DFT results

## AgTe5 (1 1 0) surface (space group Cmcm, #63)
r2SCAN+rVV10 results
work function: 4.8 eV

## Ag2CdSiTe3S (space group Cm, #8)
the Bethe-Salpeter equation for an X-ray absorption spectrum (on r2SCAN's bands) results
cross-section at the first peak of the S K edge by the Bethe-Salpeter equation: 0.25 Mb

## NaCu5O2(SeO3)2Cl3 (space group Pnma)
r2SCAN+U results
volume: 16 Å³/atom

## CuCdAlS3 (space group Cm)
hybrid DFT (HSE06) results
calculated least direct gap: 1.94 eV
calculated band gap with spin-orbit coupling: 1.92 eV
density: 3.99 g/cm³
energy above competing phases: 30 meV/atom

## Th2N2S (space group P-3m1)
r2SCANh results
remark: without LO-TO splitting
highest zone-center phonon frequency: 511 cm-1

## Rb2Sb4S7 (space group P-1, #2)
HSE06+D3 results
formation energy: -0.6 eV/atom

## YThAs2 (space group I41/amd)
r2SCAN with the coupling to phonons results
Sommerfeld coefficient γ in r2SCAN: 4.37 mJ/(mol K²)

## Mg3MoN4 (2 3 0) surface (space group Pmn2_1, #31)
DFT (r2SCAN) results
surface energy: 1.3 J/m2